DFT results

Within r2SCAN meta-GGA, a Si dangling bond (backed by three Si, a centre of the Pb family) with As in place of the Si near the interface of SiO₂ layer on Si(001) (model no. 3) (0.9 Å into the Si from interface 1) (remark: one site in one model; not checked against measurements) is found to have a passivation reaction energy (negative if exothermic) exchanging atoms with grey As and Si (Fermi level at mid-gap of Si) of -1.50 eV.